DFT results

## cyclo[C(CH₂CH₃)CH₂CH₂CH₂CH₂]* + * → cyclo[C(CH₂CH₃)CH₂CH₂CH₂CH]* + H* over Ir(211)
RPBE//rev-vdW-DF2 results
remark: not checked against measurements
reaction energy (each species adsorbed separately): -0.97 eV

## a-InGaZnO₄, Ga atom (bonded to 4 O; 3.24 Å from the defect) at an O vacancy holding one H (charge -1; as H on metal; the missing O was bonded to 2 In, 1 Ga and 1 Zn; nearest metals In at 1.6 Å, In at 2.0 Å, Zn at 2.2 Å, Ga at 3.3 Å and Ga at 3.4 Å)
r²SCAN results
remark: such values missed their lab check; a learned potential made the glass; metals trap two of the electrons, and in HSE06 such forms are almost never as stable as charge +1
quadrupole coupling C_Q of ⁷¹Ga: 25.0 MHz
field-gradient asymmetry η: 0.28